When ScZrRuCu (space group F-43m, no. 216) is calculated with MACE-MPA-0 (machine-learned potential), the incompressibility is 133 GPa.
We ran PET-OMAD-S (machine-learned potential) on Pb3CdSe2Te2 (space group R-3m) and found that its incompressibility is 49 GPa.
When Hg4SSeTe2 (space group I-42m, no. 121) is calculated with DFT (PBEsol), the incompressibility is 48 GPa.
When Sn3Si2Ge (space group Imm2, no. 44) is calculated with GFN1-xTB (tight binding), the incompressibility is 65 GPa.
We ran DFT (PBEsol) on BaPdAu2 (space group R-3m, no. 166) and found that its incompressibility is 61 GPa.
We ran PET-OMAD-S (machine-learned potential) on InGaBAlSb4 (space group Pm) and found that its incompressibility is 54 GPa.
We ran SevenNet-0 (machine-learned potential) on LiAu2ZnAl (space group P3m1, no. 156) and found that its incompressibility is 72 GPa.
We ran r2SCAN meta-GGA on MgIn2Se4 (magnesium indium selenide) (space group P-42m, no. 111) and found that its incompressibility is 35 GPa.